When Li at the Zn position paired with N at the O position (LiZn–NO) in IGZO [No. 10] (Ga and Zn ordered in rows, charge +1, spin 1/2, on the O site with 2 Ga and 2 Zn at a mean 2.03 Å, about C1 symmetry, nucleus: Ga with 3 O at 1.82 to 1.84 Å and 1 N at 1.90 Å, 1.9 Å from the atom with the most spin) is calculated with DD-PBE0 on HSE06 geometries (remark: this charge is never the stable one), the CQ(⁶⁹Ga) is 12.9 MHz and the Voronoi atomic spin population ρ is 0.001 electrons. We ran HSE06 on r²SCAN+rVV10 geometries on antipolar orthorhombic (Pbca) Hf0.5Zr0.5O2 with B on 12.5% of the cation sites and compensating vacancies on 3.12% of the O sites (stress-free, one quasi-random Hf14Zr14B4O62 cell) (remark: not checked against measurements) and found that its energy relative to the polar orthorhombic Pca2_1 phase is -5.0 meV per formula unit. We ran rev-vdW-DF2 on the reaction Ru(C2H5)Cp(CO)2* → Ru(CH3CH)Cp(CO)2* + H* on Ru(0001) precovered with 3.8 NH per nm² (surface cell area 1.59 nm²) (remark: this method missed its lab check on clean surfaces' barriers) and found that its barrier height from the adsorbed reactant to the transition state is 0.63 eV, its ETS − E(gas-phase reactant) is -1.71 eV and its ΔΔE_TS (covered − clean, each vs. gas phase) is 0.82 eV. When the etch step (*Si)2GeF2 + HF(g) → (*Si)GeF3 + *SiH (HF breaking the Ge-Si back bond; once the site has reacted with 1 HF) on 2×1-reconstructed Si0.5Ge0.5(100) surface, one H per dimer atom (1.22 nm² cell, Ge site starting with 1.74 and 1.76 Å bonds to F and 2.39 and 2.39 Å bonds to Si) is calculated with transition-state theory on RPBE//r²SCAN+rVV10 (remark: r2SCAN+rVV10 missed its lab check on barriers; one random arrangement of the alloy), the log10 of the pseudo-first-order rate constant in s⁻¹ per free site, from the gas at 1 Torr and 25 °C is -25.5, the log10 of the pseudo-first-order rate constant in s⁻¹ per free site, from the gas at 1 Torr and 250 °C is -13.3 and the log10 of the pseudo-first-order rate constant in s⁻¹ per free site, from the gas at 1 Torr and 600 °C is -6.7.